formula; space group; functional; result; lab value
SnCdO2; P4/nmm; rev-vdW-DF2; "ρ_calc 5.424 g/cc; mean NN distance 2.255 Å; a-axis length 4.140 Å; unit-cell parameter c 9.399 Å; mean distance between the cadmium site and the 4 closest atoms 2.201 Å"; -
Ti2GaCuSe6; P4/mmm; PBE; "ρ_calc 4.787 g/cc; mean NN distance 2.667 Å; a-axis length 4.974 Å; unit-cell parameter c 9.854 Å; mean distance between the selenium site and the 2 closest atoms 2.488 Å"; -
WBaO4; I41/amd; r²SCAN; "ρ_calc 5.514 g/cc; mean NN distance 1.941 Å; a-axis length 8.032 Å; unit-cell parameter c 7.192 Å; smallest separation between any tungsten atom and another atom 1.790 Å"; WBaO4 (tetragonal, I41/a): density = 6.4 g/cm³
Mo3Ta; Immm; PBEsol; "ρ_calc 12.28 g/cc; mean NN distance 2.722 Å; a-axis length 3.165 Å; lattice parameter b 4.477 Å; unit-cell parameter c 8.950 Å; mean distance between the tantalum site and the 8 closest atoms 2.753 Å"; -